First-principles data

1. CoNi2Te2 [#72], (1 1 0) surface, d_slab = 10.3 Å: LDA density of states within about 0.2 eV of the Fermi energy 0.812 states/eV per atom
2. perovskite CaCrO3, (0 0 1) surface, d_slab = 7.8 Å: vdW-DF-C09 (remark: not the ground state) density of states within about 0.2 eV of the Fermi energy 0.572 states/eV per atom, DOS spin polarization near E_F 99.90 %, maximum local spin moment 2.295 Bohr magnetons
3. NbF4 [I4/mmm], sheet, 2 layers: r2SCAN+D3(BJ) (remark: doubtful: the average over energy may be far from the value at the Fermi level itself, and can even change the other way) density of states within about 0.2 eV of the Fermi energy 0.338 states/eV per atom
4. ZrTa5Mo6 [Immm], (001) surface, 20.4 Å film: BLYP density of states within about 0.2 eV of the Fermi energy 0.842 states/eV per atom